Q: What does r²SCAN+rVV10//rev-vdW-DF2 give for CCHCHCHC* + O* → CCHCHCC* + OH* on Ir(211) (remark: the same calculation in rev-vdW-DF2 missed its lab check)?
A: The activation barrier with respect to the separately adsorbed reactants is 1.94 eV.

Q: What does PBEsol ΔSCF on r²SCAN geometries give for the Hf_Si-V_N complex in β-Si3N4 (charge +1, on the N site with 3 Si at 1.73 Å, atom: Si with 3 N at 1.71 to 1.78 Å, 1.8 Å from the defect) (remark: such values missed their lab check; the frozen core may make Si's shifts 10 to 20% too large)?
A: The change in silicon 2p binding energy from its perfect-crystal value is 0.36 eV.

Q: What does r²SCAN give for Te_Sb at the (111) intrinsic stacking fault in GaSb (No. 216) (charge state +1)?
A: The Q_Bader(Te), site nearest the fault plane is -0.56 e, the nearest-neighbour distance of Te at the site closest to the fault plane is 2.764 Å, the net atomic charge of Te from Bader analysis, far from the fault is -0.55 e and the distance between Te and its closest neighboring atom, far from the fault is 2.762 Å.

Task: estimate the r²SCAN+rVV10 result for the reaction HfCl4 → HfCl3* + Cl* at a full inhibitor layer of (dimethylamino)dimethyl(octyl)silane (bound by SiMe2(nOct)(NMe2) → SiC12H28N* + ½ H2; 1.3 per nm²), less one molecule per cell, on bare Cu(111) surface (1.48 nm² supercell) (remark: not checked against measurements).
Answer: ETS − E(separated reactants) -1.39 eV, activation barrier from the adsorbed state 0.23 eV, ΔETS, inhibited minus uninhibited surface, each at its best site -0.28 eV and ΔE, separated reactants → adsorbed products -1.42 eV

Task: estimate the GGA-PBEsol result for the band of the Si-H stretch of SiH bonded to Ge and two Si (one mode per cell) at the reacting site before the step Si2H6(g) → Si2H5* + H* (at two bonded surface atoms (bare Ge and bare Ge)) on otherwise hydrogen-covered silicon (110) face (cell area 1.3 nm²) (remark: not checked against measurements).
Answer: per-cell infrared absorption intensity for light polarized normal to the surface 8.6 km/mol

Q: What does PBE0-D3(BJ) give for the gas-phase reaction GeH2Br2 → GeHBr2 + H?
A: The enthalpy of bond dissociation at 298 K is 314.8 kJ/mol and the reaction entropy at 298 K and 1 bar is 125 J/(mol K).

Task: estimate the PBE0-D3(BJ)/SMD//B3LYP-D4 result for Si–O bond cleavage in Si(OSiH3)(OH)2-OSiH3 (a cluster model of SiO2) by aqueous F⁻ in the presence of NH4⁺ (1 M pre-complexed etchant, +3 explicit H2O, associative route) (remark: this method missed its lab check; the change with temperature is unreliable).
Answer: log10 k (Eyring, per bond, k in s⁻¹, 80 °C, 1 M preassociated etchant) 1.4

Q: What does ωB97M-V/C-PCM//B3LYP-D4 give for the reaction of HF with Si(GeH3)3–GeH3 (model compound for SiGe) that cleaves the Si–Ge linkage in aqueous solution (3 additional explicit water molecules, 1 M etchant, associative mechanism) (remark: this method missed its lab check; no saddle was found, so a constrained structure stands in for it)?
A: The ΔG‡(TS2) with respect to the separated reactants for Si–Ge bond scission at 25 °C is 143.8 kJ/mol.

Task: estimate the r²SCAN on r²SCAN+rVV10 geometries result for the reaction Si-H + H2O → Si-OH + H2 of one molecule with one Si-H bond in H12Si108 model of a-Si:H with 10% H (at one 1.49 Å bond picked as typical, with the attacked Si bonded to H at 1.49, H at 1.49, Si at 2.30 and Si at 2.30 Å, and the leaving H to 1 Si) (remark: not checked against measurements; a learned potential made the glass; some cells of the glass have a lower form).
Answer: energy of the pre-reaction complex relative to the gas-phase molecule and the bare glass 0.64 eV

Q: What does HSE give for Mo-site Mn in free-standing 2H-MoSe2 single layer (remark: the defect holds the carrier little better than the perfect sheet does; such values missed their lab check)?
A: The (-1/-2) level relative to the valence band maximum is 2.20 eV, the (-1/-2) level's depth below the conduction band minimum is -0.22 eV and the position of the -1/-2 defect transition level relative to E_vac is -3.52 eV.

Task: estimate the r²SCAN-D4//ωB97X-D3(BJ) result for gaseous InMe2I (name: iododimethylindium) (remark: not checked against measurements; probably a little low, as the bonds to iodine come out too short).
Answer: anion VDE 1.83 eV

Task: estimate the ωB97M-V/SMD//B3LYP-D4 result for the fourth transition state in the aqueous cleavage of the Si-N bond of Si(NH2)2(OH)-NHSiH3 (a cluster model of silicon nitride) by HF2⁻ (3 further explicit waters, etchant at 1 mol/L, associative path; at this point: Si-N breaks).
Answer: Si(central)–N(leaving) Wiberg index 0.21, IAO partial charge of the central Si 1.84 e and charge of the departing N atom in the intrinsic atomic orbital basis -0.97 e

Task: estimate the r²SCAN+rVV10 result for Pca2₁ HfO2 with 6.25% Bi on cation sites, compensated by vacancies on 1.56% of O sites (σ = 0, single SQS configuration, Hf30Bi2O63).
Answer: mean atomic charge of Bi from Bader analysis 1.99 e, mean atomic charge of Hf from Bader analysis 2.73 e and mean atomic charge of O from Bader analysis -1.36 e

Task: estimate the HSE06-D3(BJ)//r²SCAN+rVV10 result for the etch step (*Ge)2(*GeCl)GeCl + HF(g) → (*Ge)2(*GeCl)GeF + HCl(g) (HF replacing Cl) on (2×1) Ge(100) with one chlorine atom chemisorbed on each atom of the surface dimers (1.28 nm² surface cell) (remark: not checked against measurements).
Answer: energy of adsorption before reaction (negative = favourable) -0.23 eV, E(separated products) − E(separated reactants) 0.49 eV, reaction energy before product desorption (relative to isolated reactants) 0.33 eV and desorption energy E_des of the volatile product 0.16 eV

Task: estimate the RPBE result for Si substituting for Mo at the Σ3 (111)[1-10] symmetric tilt grain boundary in bcc Mo (one Si atom per 0.17 nm² of boundary, pulled along its normal at 0 K with the lateral lattice held, 30-site bicrystal 4.5 Å across at its narrowest with boundaries 14 Å apart, strain counted from the clean bicrystal's length, tension positive) (remark: not fully relaxed).
Answer: normal stress at 12.75% elongation 16.2 GPa, normal stress at 13.5% elongation 14.6 GPa and normal stress at 15% elongation 16.6 GPa

Task: estimate the r²SCAN+rVV10 result for SO2 adsorbed on Si0.5Ge0.5(100)-(2×1), with one H on each dimer atom (coverage 0.82 per nm², intact) (remark: one random arrangement of the alloy).
Answer: surface preparation energy (distortion to the adsorption geometry) 0.01 eV, adsorbate deformation energy 0.00 eV, interaction energy between the deformed adsorbate and the deformed surface -0.28 eV, ΔEc,nl on adsorption (nonlocal dispersion term) -0.17 eV, ΔZPE of adsorption 0.02 eV and maximum adsorbate vibrational wavenumber (harmonic approximation) 1337 cm^-1

Q: What does r²SCAN give for Ge_P in zinc-blende InP (charge -1, atom: In with 1 Ge at 2.55 Å and 3 P at 2.58 Å, 2.5 Å from the defect)?
A: The net Bader charge on In in the ground state is 0.69 e and the change in In Bader charge relative to the perfect crystal is -0.15 e.

Q: What does B2GP-PLYP-D3(BJ)//ωB97X-D3(BJ) give for gaseous InO⁺ (triplet, in loosely held pieces, cation of: indium monoxide) (remark: the singlet is spin-contaminated, so the true gap is probably about twice this)?
A: The electronic energy of the singlet state with respect to the triplet state is 0.71 eV.

Task: estimate the HSE06 on r²SCAN geometries result for an O atom (bonded to 2 Ga and 1 Zn; to 2 Ga and 2 Zn without the defect; 3.66 Å from the defect) at interstitial H (charge +1; as a hydroxyl; nearest metals Ga at 2.5 Å, Zn at 2.5 Å, Zn at 2.9 Å, In at 3.1 Å and In at 3.4 Å) in low-density amorphous structure of InGaZnO4 at 5.24 grams per cubic centimetre (remark: such values missed their lab check; a learned potential made the glass).
Answer: ¹⁷O NMR quadrupolar coupling parameter C_Q 5.23 MHz

Task: estimate the a collision-limit estimate on PBE0-D3(BJ) result for the gas-phase reaction GeEt → Ge + Et (remark: not checked against measurements).
Answer: maximum possible log10 k∞ at 200 °C, k∞ in s⁻¹ -8.7, maximum possible log10 k∞ at 300 °C, k∞ in s⁻¹ -4.4 and maximum possible log10 k∞ at 400 °C, k∞ in s⁻¹ -1.3

Task: estimate the transition-state theory with Eckart tunneling on PBE0-D3(BJ)//ωB97X-D3(BJ) result for the metathesis reaction SiH3N(CH3)2 + SiH2Cl2 → SiH3Cl + SiH2ClN(CH3)2 in the gas phase (remark: not checked against measurements).
Answer: log10 rate constant (cm3 molecule-1 s-1, 100 °C, high-P limit) -20.9, log10 rate constant (cm3 molecule-1 s-1, 200 °C, high-P limit) -19.8, log10 rate constant (cm3 molecule-1 s-1, 300 °C, high-P limit) -19.1 and log10 rate constant (cm3 molecule-1 s-1, 400 °C, high-P limit) -18.6

Task: estimate the r²SCAN+rVV10 result for Y,Ti-codoped polar orthorhombic (Pca2_1) Hf0.5Zr0.5O2 with Y on 6.25% and Ti on 3.12% of the cation sites and compensating vacancies on 1.56% of the O sites (cell and ions relaxed to zero stress, single Zr15Hf14Y2TiO63 SQS cell, single-domain state, 1 along the long axis, 3 along P measured from the fluorite phase).
Answer: frozen-ion piezoelectric constant e33 0.59 C/m2, internal-strain term of e33 -1.84 C/m2 and clamped-ion elastic modulus C33 433 GPa

Q: What does r²SCAN ΔSCF on r²SCAN+rVV10 geometries give for a C atom (in C9H24N3Zr; bonded to 2 H, N and C; C-N 1.45 Å, C-C 1.53 Å; one of 2 alike) of reacted Zr(NEtMe)4 (split into C9H24N3Zr (on O and Si) and C3H8N (on Si)) on dried amorphous SiO2 substrate with exposed, strained silicon sites and 1.4 × 10¹⁴ free OH groups per cm² (coverage = 0.69/nm2) (remark: not checked against measurements; one small patch, and a learned potential made the glass; the surface is metastable, as it has a lower form; other products may be lower)?
A: The core-level C 1s binding-energy shift (relative to C bonded to 2 H, N and C in gaseous Zr(NEtMe)4) is 0.39 eV, the initial-state part of the C 1s shift (relative to C bonded to 2 H, N and C in gaseous Zr(NEtMe)4) is 1.06 eV and the final-state (screening) part of the C 1s shift (relative to C bonded to 2 H, N and C in gaseous Zr(NEtMe)4) is -0.67 eV.

Task: estimate the LAK on r²SCAN geometries result for an O atom (bonded to 1 Ga and 3 Zn; 3.35 Å from the defect) at an O vacancy holding two H (charge 0; as two H on metals; the missing O was bonded to 2 In and 1 Ga; nearest metals Ga at 1.8 Å, In at 2.1 Å, In at 2.4 Å, Ga at 3.4 Å and Zn at 3.5 Å) in amorphous mixed oxide of indium, gallium and zinc in the atomic proportions 3:1:2 (remark: such values missed their lab check; a learned potential made the glass).
Answer: ¹⁷O NMR quadrupolar coupling parameter C_Q 0.70 MHz

Q: What does PBE0-D4//rev-vdW-DF2 give for solid Al(C14H26N3)(Me)2 (C14H26N3 has SMILES CC(C)(C)NCc1ccc(CNC(C)(C)C)[n-]1) (molecular crystal, space group P-1, 2 formula units per primitive cell) (remark: the same calculation in rev-vdW-DF2 missed its lab check on differences between like compounds)?
A: The energy of sublimation in the static-lattice approximation is 123.3 kJ/mol, the sublimation enthalpy at 298 K from the static energy with a −2RT correction is 118.3 kJ/mol and the D4 dispersion contribution to the static sublimation energy is 118.0 kJ/mol.

Q: What does ωB97M-V without VV10//ωB97X-D3(BJ) give for gaseous Ni(CO)2(PF3) (name: dicarbonyl(trifluorophosphine)nickel) (remark: not checked against measurements)?
A: The mean static electronic polarizability ⟨α⟩ is 12.3 Å^3.

Q: What does LAK on r²SCAN geometries give for an O atom (bonded to 1 In, 1 Ga and 1 Zn; 2.55 Å from the defect) at an O vacancy holding two H (charge 0; as two H on metals; the missing O was bonded to 2 In and 1 Zn; nearest metals In at 2.0 Å, Zn at 2.3 Å, In at 2.4 Å, Ga at 2.8 Å and Ga at 3.4 Å) in amorphous mixed oxide of indium, gallium and zinc in the atomic proportions 3:2:1 (remark: such values missed their lab check; a learned potential made the glass)?
A: The ¹⁷O NMR quadrupolar coupling parameter C_Q is 5.17 MHz.

Q: What does GGA-PBEsol give for FeB-type YNi (relaxed using the r2SCAN functional, b the shortest axis and a the longest)?
A: The (ρ₀λ)_a, constant mean free path is 13.5 ×10⁻¹⁶ Ω m², the ρ₀λ product along b (constant mean free path approximation) is 12.0 ×10⁻¹⁶ Ω m², the resistivity–mean free path product for transport along c, constant-λ approximation is 23.8 ×10⁻¹⁶ Ω m² and the resistivity times electron mean free path (same λ for all states, from the directional mean of the conductivity) is 15.0 ×10⁻¹⁶ Ω m².

Task: estimate the r²SCAN on r²SCAN+rVV10 geometries result for an N atom (bonded to 2 H and C) of gaseous tert-butylamine (tBuNH2) (isolated gas-phase molecule).
Answer: N Bader charge (ground state) -1.12 e and Bader charge on N in the core-hole state, including the charge of the hole -1.16 e

Q: What does PBEsol + harmonic transition-state theory on rescaled r²SCAN geometries and vibrations give for F_i migration in Ru2Al3 (No. 139) (highest-D direction, (001) in-plane, exposed to HF and H2 each at 1 bar, Henrian behavior and no compound precipitation assumed) (remark: not checked against measurements; the barrier differs much at the rougher settings that chose the path)?
A: The log10 permeability in atoms/(m·s) at 100 °C is -24.8, the log10 permeability in atoms/(m·s) at 400 °C is -5.9 and the log10 permeability in atoms/(m·s) at 800 °C is 2.9.

Q: What does B2GP-PLYP-D3(BJ)//ωB97X-D3(BJ) give for gaseous AlMe3 (name: trimethylaluminium (TMA)) (remark: not checked against measurements; the ion is at best metastable)?
A: The adiabatic EA is -0.12 eV and the anion VDE is 0.58 eV.

Q: What does HSE give for Zr3Cu4Si4 (Immm) (r2SCAN structure, axes a < b < c)?
A: The (ρ₀λ)_a, constant mean free path is 24.5 ×10⁻¹⁶ Ω m², the ρ₀λ product along b (constant mean free path approximation) is 15.4 ×10⁻¹⁶ Ω m², the resistivity–mean free path product for transport along c, constant-λ approximation is 19.7 ×10⁻¹⁶ Ω m² and the resistivity times electron mean free path (same λ for all states, from the directional mean of the conductivity) is 19.2 ×10⁻¹⁶ Ω m².